Simulation summary

With r²SCAN+rVV10 with HSE06 band edges, we obtain for Al on Cd's site in CdAlSbTe [R3m] a (+1/0) charge transition level above the VBM of 1.76 eV and a (+1/0) charge transition level below the CBM of 0.01 eV.